Simulation summary

compound, symmetry, method, remark, alloy formation enthalpy from the Pmmn parent compounds TlOCl and GaOCl [meV per atom]
TlGa3O4Cl4, Fmm2, r2SCAN+D4, doubtful: the cell and its end members may not have kept one structure, 35.69